At the r2SCAN+D3(BJ) level, C4H10Se [P21] (at 3 GPa) shows a lowest optical phonon at the zone centre (negative if imaginary) of 45.13 cm⁻¹.

At the MS0 level, ordered In0.8Al0.2P0.6Sb0.4 [Imm2] shows a computed smallest direct gap of 0.331 eV.